Calculated properties

With DFT (r2SCAN), we obtain for Cs4KH5 (#166) a volume of 30.3 Å³/atom.
Calculations on NiRhF6 (#148) (+2.4% isotropic strain within the (0001) plane) with DFT (r2SCAN) yield a volume of 12.1 Å³/atom.